Simulation summary

Calculations on F-precovered Ir(111) (13.6 F per nm²) with adsorbed CH2 (periodic surface cell of 1.03 square nanometres) with rev-vdW-DF2 yield a closest C(ads)–Ir(surf) contact of 1.89 Å and a C–H bond distance in the adsorbate of 1.10 Å.